DFT results

Calculations on fluorcaphite (SrCa₄(PO₄)₃F) with diffusion Monte Carlo on cohesion (with LDA's fixed nodes, against r2SCAN) yield a diffusion Monte Carlo correction to the cohesive energy of -0.07 eV per atom.
With diffusion Monte Carlo on cohesion (with LDA's fixed nodes, against r2SCAN), we obtain for orthorhombic Mg₂TeO₅ [Cmcm] a diffusion Monte Carlo correction to the cohesive energy of -0.18 eV per atom.
Calculations on monoclinic K₃SiTe₃ [C2/m] with diffusion Monte Carlo on cohesion (with LDA's fixed nodes, against r2SCAN) yield a diffusion Monte Carlo correction to the cohesive energy of 0.08 eV per atom.
Calculations on Al2S3 [R-3c] with diffusion Monte Carlo on cohesion (with LDA's fixed nodes, against r2SCAN) yield a diffusion Monte Carlo correction to the cohesive energy of 0.00 eV per atom.
With diffusion Monte Carlo on cohesion (with LDA's fixed nodes, against r2SCAN+rVV10), we obtain for Sr4CaCl10 [Immm] a diffusion Monte Carlo correction to the cohesive energy of -0.15 eV per atom.
With diffusion Monte Carlo on cohesion (with LDA's fixed nodes, against r2SCAN), we obtain for monoclinic NaSb [P2₁/c] a diffusion Monte Carlo correction to the cohesive energy of -0.01 eV per atom.
With diffusion Monte Carlo on cohesion (with LDA's fixed nodes, against r2SCAN+rVV10), we obtain for β-silicon nitride a diffusion Monte Carlo correction to the cohesive energy of -0.06 eV per atom.
With diffusion Monte Carlo on cohesion (with LDA's fixed nodes, against r2SCAN), we obtain for SiP [R3m] a diffusion Monte Carlo correction to the cohesive energy of -0.02 eV per atom.
Calculations on Ba3Ca2Si2N6 [C2/c] with diffusion Monte Carlo on cohesion (with LDA's fixed nodes, against r2SCAN) yield a diffusion Monte Carlo correction to the cohesive energy of -0.08 eV per atom.
Calculations on SrAl4O7 [C2/c] with diffusion Monte Carlo on cohesion (with LDA's fixed nodes, against r2SCAN) yield a diffusion Monte Carlo correction to the cohesive energy of -0.01 eV per atom.
With diffusion Monte Carlo on cohesion (with LDA's fixed nodes, against r2SCAN), we obtain for trigonal barium orthothiophosphate [P-3m1] a diffusion Monte Carlo correction to the cohesive energy of -0.10 eV per atom.
With diffusion Monte Carlo on cohesion (with LDA's fixed nodes, against r2SCAN), we obtain for cubic Rb₂LiSbCl₆ [Fm-3m] a diffusion Monte Carlo correction to the cohesive energy of 0.00 eV per atom.